First-principles data

CoMoP<sub>2</sub> (P6<sub>3</sub>/mmc), neutral Co-on-P antisite defect (CoP), 32-atom cell, from the pure elements / r2SCAN meta-GGA (remark: doubtful) / formation energy: 2.7 eV
Cr4AuGaC2 (P-6m2), neutral C vacancy, 32-atom cell, from the pure elements / SevenNet-l3i5 (machine-learned potential) / formation energy: 1.2 eV